[DFT (r2SCAN)] ScPd3Ag in Cmmm: r2SCAN electron-phonon resistivity at 300 K in the lowest-resistivity direction = 5.81 μΩ-cm, resistivity anisotropy ρ_max/ρ_min (r2SCAN) = 1.63, phonon contribution to the resistivity at 77 K (Ziman formula, r2SCAN meta-GGA) = 1.08 μΩ-cm, temperature coefficient of the phonon-limited resistivity at 300 K in r2SCAN = 0.36 % per K, Drude momentum relaxation time at T = 300 K calculated with r²SCAN = 38.0 fs, ħω_p (r²SCAN) = 4.35 eV
[DFT (r2SCAN)] monoclinic Ca(ClO2)2 in C2/m: ρ = 2.81 g cm⁻³, formation energy with respect to competing phases = 323 meV/atom, atomization energy per atom = 3.16 eV per atom [experiment: Ca(ClO2)2 (phase not stated): density 2.71 g/cm³ (298 K)]
[r2SCAN+rVV10] dolomite-type SrSn(BO3)2 in R-3: formation energy from the elements = -2.7 eV per atom
[DFT (r2SCAN)] trigonal Li2Ni3Si4 in P-3m1: ρ = 4.24 g cm⁻³, formation energy with respect to competing phases = 129 meV/atom, atomization energy per atom = 4.28 eV per atom, density of states at the Fermi level = 0.32 per eV per atom
[r2SCAN+rVV10] tetragonal As2O3Te2Cl8 in I41/amd: formation energy from the elements = -0.9 eV per atom
[r2SCAN+U] LiGaF4 in Cmmm: net magnetic moment μ = 0.0 μB per atom
[DFT (r2SCAN)] hexagonal LaB2N3 in P63/mcm: calculated min. direct gap = 1.68 eV
[r2SCAN+rVV10] tetragonal ZrP2S6 in P42/m: ρ = 2.69 g cm⁻³, formation energy with respect to competing phases = -14 meV/atom, atomization energy per atom = 4.30 eV per atom
[r2SCAN+rVV10] hexagonal GeH3AsO6 in P63: ρ = 4.27 g cm⁻³, formation energy with respect to competing phases = 24 meV/atom, atomization energy per atom = 4.18 eV per atom
[DFT (r2SCAN)] hexagonal La2Mg3Al in P63/mmc: calculated E_g = 0.0 eV
[hybrid DFT (HSE06)] monoclinic SbOCl in P21/c: calculated min. direct gap = 4.25 eV
[DFT (PBE)] cubic Ca2TlGa in Fm-3m: ρ = 5.38 g cm⁻³, formation energy with respect to competing phases = 31 meV/atom, atomization energy per atom = 2.54 eV per atom, density of states at the Fermi level = 0.46 per eV per atom
[linear response in r2SCAN] tetragonal Tc2RhSi2 in I4/mmm: electron-phonon mass enhancement parameter λ at the r2SCAN level = 0.97
[DFT (r2SCAN)] zinc-blende CuCl in F-43m: high-frequency dielectric constant ε_∞ = 4.50, lowest zone-centre optical mode frequency = 156 cm^-1, highest phonon frequency at Γ with the non-analytical term correction = 194 cm^-1, mean infrared-active phonon frequency = 156 cm^-1 [experiment: electronic permittivity 3.7]
[r2SCAN, with a core hole] K3AgW2O8 in C2/c, element: O: average O 1s binding energy (core-hole method) = 529.21 eV, largest O 1s core-level shift between any two sites = 0.31 eV
[r2SCAN+rVV10] monoclinic K5Ti3O6F5 in P21: max. k_t² = 21.4 %, maximum longitudinal piezoelectric strain coefficient = 49.3 pC/N, maximum longitudinal piezoelectric stress coefficient = 2.04 C/m2, max. clamped-film piezoelectric constant e31,f = 2.22 C/m2, g_33,max = 180.1 mV m/N, maximum energy harvesting figure of merit e31,f²/ε = 26.5 GPa
[DFT (r2SCAN)] rhombohedral Tl2Pd5Se6 in R-3m: formation energy from the elements = -0.4 eV per atom
[r2SCAN+rVV10] tetragonal ZnI2 in I-42d: net magnetic moment μ = 0.0 μB per atom
[hybrid DFT (HSE06)] triclinic Cd2B5O9I·H2O in P1: calculated min. direct gap = 4.58 eV
[the Bethe-Salpeter equation (on r2SCAN's bands, from G0W0's gap)] triclinic BaCaAs2O7 in P-1, gap: G0W0: calculated lowest dipole-allowed excitonic transition energy (using the G_0W_0 gap) = 6.34 eV
[DFT (r2SCAN)] cubic ScTiPt2 in Fm-3m: bandwidth of hyperbolic dispersion = 0.00 eV, C*_ab = 39, lightness L* = 76, a* = 13, CIELAB b* = 37, minimum plasma energy over polarizations = 5.84 eV
[DFT (r2SCAN)] orthorhombic Ta2WCN2 in Amm2: ρ = 14.28 g cm⁻³, formation energy with respect to competing phases = 114 meV/atom, atomization energy per atom = 7.70 eV per atom, density of states at the Fermi level = 0.12 per eV per atom
[r2SCAN+rVV10, from the Fermi surface] Sr2GaSn in Amm2: average plasma frequency = 2.18 eV
[DD-RSH-CAM with spin-orbit coupling] Sn2TeI2 in R-3m: calculated E_g = 1.1 eV